{"compound": "ordered Zn0.875Hg0.125Se0.25Te0.5S0.25", "space_group": "P1", "method": "r²SCAN", "remark": "doubtful: it includes the strain energy of another functional's geometry", "formation energy referenced to the Cm phases of Zn4SeTe2S and Hg4SeTe2S [meV per atom]": 1.008}
{"compound": "ordered Zn0.125Hg0.875Se0.25Te0.5S0.25", "space_group": "P1", "method": "r²SCAN", "remark": "doubtful: it includes the strain energy of another functional's geometry", "formation energy referenced to the Cm phases of Zn4SeTe2S and Hg4SeTe2S [meV per atom]": 1.806}